Computed values

rhombohedral CuCoLa2O6 (space group R-3, No. 148) by r²SCAN (remark: doubtful) → total magnetic moment per atom 0.14 μB per atom
triclinic Ni5Au2Rh4 (space group P-1, No. 2) by r²SCAN → total magnetic moment per atom 0.67 μB per atom
rhombohedral MnTe2 (space group R-3m, No. 166) by rev-vdW-DF2 → total magnetic moment per atom 0.93 μB per atom
orthorhombic Ni6PtFe5 (space group Immm, No. 71) by TM → total magnetic moment per atom 1.51 μB per atom
VSi2C3 (space group Cmc21) by r²SCAN → total magnetic moment per atom 0.17 μB per atom
hexagonal AuRuMn2Mg2 (space group P6222, No. 180) by GGA-PBE → total magnetic moment per atom 0.00 μB per atom
monoclinic FeSe2I (space group C2/m, No. 12) by SOGGA → total magnetic moment per atom 0.00 μB per atom
monoclinic C8H20AsLiO4 (space group C2/c, No. 15), at 9 GPa by mTASK → total magnetic moment per atom 0.06 μB per atom